Computed values

gaseous OsO was studied in PBE0-D3(BJ) (remark: spin-orbit coupling is treated only roughly; a ground state's spin is unsure), where its energy of the broken-symmetry singlet relative to the quintet equals 13.8 kJ/mol and its energy of the triplet relative to the quintet equals 15.5 kJ/mol.